DFT results

When Si on Zr's site in monoclinic ZrO2 [P21/c] (neutral, Si relaxed off the site) is calculated with r²SCAN, the distance r(Si–O) to the 4th nearest O (counting atoms neighbouring Si or its site before relaxation) is 1.72 Å, the Si–O stretching force constant for the 4th nearest O among the neighbors of Si and of its initial site is 11.2 eV/Å², the distance r(Si–O) to the 5th nearest O (counting atoms neighbouring Si or its site before relaxation) is 2.76 Å, the Si–O stretching force constant for the 5th nearest O among the neighbors of Si and of its initial site is -2.4 eV/Å², the distance r(Si–O) to the 6th nearest O (counting atoms neighbouring Si or its site before relaxation) is 2.88 Å and the Si–O stretching force constant for the 6th nearest O among the neighbors of Si and of its initial site is -2.2 eV/Å².